Computed values

platinum disulfide (space group Fd-3m), (001) slab, 5.0 Å thick; TPSS; vacuum work function: 5.62 eV
dizirconium silicide (space group P-62m), (10-10) slab, 12.7 Å thick; r2SCAN meta-GGA; vacuum work function: 3.61 eV
Y2CoSi2 (space group C2/m), (010) slab, 8.2 Å thick; r2SCAN meta-GGA; vacuum work function: 3.69 eV
PdNiIn3 (space group P-3m1), (11-20) slab, 4.4 Å thick; GGA-PBEsol; vacuum work function: 4.40 eV